DFT results

At the PBEsol ΔSCF on r²SCAN+rVV10 geometries level, an O atom (in C9H24HfN3O3; bonded to 2 O) of the adsorbed product of the step O-Hf(NEtMe)3* + O3 → O-Hf(NEtMe)2(NMeCHMe-OOOH)* (earlier: Hf(NEtMe)4 binds at O-H and loses NEtMe as HNEtMe) on SiO$_2$(101) (α-cristobalite, single SiOH: 4.9 nm⁻²) (0.61 nm⁻² coverage) (remark: its lab check passed, but had no case like this; the product may have lower forms; less sure, as electrons probably drifted into a level that the hole pulls down) shows an O 1s core-level binding energy (CLBE, from the surface's pre-adsorption vacuum level, aligned to one measured peak) of 539.88 eV and an O 1s binding energy shift relative to the substrate peak of 1.94 eV.
At the PBE0-D3(BJ)//ωB97X-D3(BJ) level, the reactant complex (RC) for the ligand-exchange reaction PtCl₂(CO)₂ + Al(CH₃)₃ → Pt(CH₃)Cl(CO)₂ + Al(CH₃)₂Cl in the gas phase (singlet) (remark: not checked against measurements) shows a 298 K enthalpy referenced to the isolated reactants of -44.4 kJ mol⁻¹.
According to LAK on r²SCAN geometries, an O atom (bonded to 3 Ga at 1.85 to 1.94 Å) in InGaZnO$_4$ in a low-density amorphous state at 4.75 g/cm³ (pristine, quenched model 1) (remark: such values missed their lab check; a learned potential made the glass) has a ¹⁷O quadrupole coupling C_Q (eQV_zz/h) of 3.90 MHz.
According to scalar-relativistic CCSD(T), an isolated neutral Lu–Tl atom pair (spin-polarized (unrestricted), lowest state found) (remark: unlike r2SCAN's) has a net number of unpaired electrons at 0.9 Å of 0.00, a net number of unpaired electrons at 1.2 Å of 2, a net number of unpaired electrons at 1.3 Å of 2, a net number of unpaired electrons at 1.4 Å of 2 and a net number of unpaired electrons at 1.5 Å of 2.